Simulation summary

The neutral gallium vacancy (V_Ga) (site 1 of 5) in trigonal Ga5AlP5As (No. 156) (48-atom cell, from the pure elements) was studied in PBEsol (remark: doubtful), where its defect formation enthalpy ΔHf equals 4.09 eV. A neutral indium antisite on the gallium site (In_Ga) in orthorhombic InGa2Al2N5 (indium gallium aluminum nitride) (No. 44) (30-atom cell, from the pure elements) was studied in r2SCAN, where its defect formation enthalpy ΔHf equals 1.44 eV. Within SevenNet-0 (machine-learned potential), the neutral vanadium vacancy (Vac_V) (site 1 of 2) in monoclinic V3Mo5N8 (vanadium molybdenum nitride) (No. 10) (32-atom cell, from the pure elements) is found to have a defect formation enthalpy ΔHf of 2.24 eV. A neutral sodium antisite on the potassium site (Na_K) (20-fold site) in trigonal K3NaP2O6F2 (No. 164) (28-atom cell, from the pure elements) was studied in HSE06 (remark: doubtful: it includes the strain energy of another functional's geometry), where its defect formation enthalpy ΔHf equals 0.22 eV. Within r2SCAN, the neutral molybdenum vacancy (V_Mo) (next to 2 S and 4 Se) in orthorhombic Mo3ReS6Se2 (No. 25) (24-atom cell, from the pure elements) (remark: doubtful: it includes the strain energy of another functional's geometry) is found to have a defect formation enthalpy ΔHf of 5.68 eV. Within HSE06, a neutral tantalum antisite on the niobium site (Ta_Nb) (site 2 of 2) in trigonal Ta3Nb2CrC6 (tantalum niobium chromium carbide) (No. 156) (48-atom cell, from the pure elements) (remark: doubtful: it includes the strain energy of another functional's geometry) is found to have a defect formation enthalpy ΔHf of -0.12 eV. Within HSE06, a neutral Mg vacancy in MgZnO2 (I-42d) (under +0.75% of biaxial strain in the (001) plane, 32-atom cell, from the pure elements) (remark: doubtful: it includes the strain energy of another functional's geometry) is found to have a defect formation enthalpy ΔHf of 8.84 eV. The neutral palladium vacancy (V_Pd) (site 1 of 5) in tetragonal intermetallic PtPd12Sn3 (No. 123) (32-atom cell, from the pure elements) was studied in r2SCAN, where its defect formation enthalpy ΔHf equals 1.27 eV. Within LDA, the neutral fluorine vacancy (V_F) in tetragonal K2PdF4 (potassium palladium fluoride) (No. 123) (28-atom cell, from the pure elements) (remark: doubtful: it includes the strain energy of another functional's geometry) is found to have a defect formation enthalpy ΔHf of 4.45 eV. Neutral interstitial oxygen (O_i) in monoclinic Ga4Al3As7 (gallium aluminum arsenide) (No. 5) (28-atom cell, from the pure elements) was studied in LDA (remark: doubtful: it includes the strain energy of another functional's geometry), where its defect formation enthalpy ΔHf equals -2.07 eV. Within PET-OMat-S (machine-learned potential), a neutral Mo vacancy in ZrTiMoPd (F-43m) (32-atom cell, from the pure elements) is found to have a defect formation enthalpy ΔHf of 0.72 eV. Within r2SCAN, the neutral indium vacancy (V_In) in monoclinic In2STe2 (No. 8) (35-atom cell, from the pure elements) (remark: doubtful: the cell, or its vacuum, may be too small for this result) is found to have a defect formation enthalpy ΔHf of 3.29 eV. Within HSE06+D3(BJ), a neutral Ta interstitial in Zr2TaSe5Te (P1) (36-atom cell, from the pure elements) (remark: doubtful: it includes the strain energy of another functional's geometry) is found to have a defect formation enthalpy ΔHf of 0.21 eV. Within HSE06, the neutral silver vacancy (V_Ag) (5-fold site) in tetragonal intermetallic Ba2YAg3Bi4 (No. 115) (30-atom cell, from the pure elements) (remark: doubtful: it includes the strain energy of another functional's geometry) is found to have a defect formation enthalpy ΔHf of -0.21 eV. A neutral carbon antisite on the nitrogen site (C_N) (site 2 of 6) in rhombohedral Hf6ZrCN6 (No. 160) (56-atom cell, from the pure elements) was studied in OFR2 (remark: doubtful: it includes the strain energy of another functional's geometry), where its defect formation enthalpy ΔHf equals 1.21 eV. Within MACE-MPA-0 (machine-learned potential), the neutral sulfur vacancy (V_S) (next to 1 Cd and 3 Zn) in monoclinic Cd3Zn5S2Te6 (No. 8) (32-atom cell, from the pure elements) is found to have a defect formation enthalpy ΔHf of 2.52 eV. Within MACE-MPA-0 (machine-learned potential), the neutral calcium vacancy (V_Ca) in hexagonal CaZnSi (calcium zinc silicide) (No. 194) (54-atom cell, from the pure elements) is found to have a defect formation enthalpy ΔHf of 2.96 eV. Within PBEsol, a neutral Sn vacancy in ScZrSnC (P-3m1) (32-atom cell, from the pure elements) is found to have a defect formation enthalpy ΔHf of 2.34 eV. Within PBEsol, the neutral yttrium vacancy (V_Y) (4-fold site) in tetragonal intermetallic Y5InGa2 (No. 140) (32-atom cell, from the pure elements) (remark: doubtful: it relaxed to a cell whose proportions differ from the given one's by over 8%) is found to have a defect formation enthalpy ΔHf of 1.83 eV. Within MACE-MPA-0 (machine-learned potential), a neutral iron antisite on the cobalt site (Fe_Co) (site 2 of 3) in orthorhombic intermetallic FeCo5Ni12 (No. 65) (36-atom cell, from the pure elements) is found to have a defect formation enthalpy ΔHf of -0.22 eV. Within r2SCAN+D4, a neutral calcium antisite on the cadmium site (Ca_Cd) in trigonal CaH2CdO2Cl2 (No. 156) (32-atom cell, from the pure elements) (remark: doubtful: it includes the strain energy of another functional's geometry) is found to have a defect formation enthalpy ΔHf of -4.40 eV. Within r2SCAN+rVV10, a neutral Au-on-In antisite (site 2 of 2) in Pd15AuIn4 (P4/mmm) (40-atom cell, from the pure elements) is found to have a defect formation enthalpy ΔHf of 1.71 eV. A neutral native mercury interstitial (Hg_i) in orthorhombic Hg8STe7 (No. 42) (32-atom cell, from the pure elements) was studied in PBEsol, where its defect formation enthalpy ΔHf equals 1.38 eV. Within r2SCAN, a neutral B interstitial in Ag5Al3 (P-4m2) (32-atom cell, Ag-rich) is found to have a defect formation enthalpy ΔHf of 2.67 eV.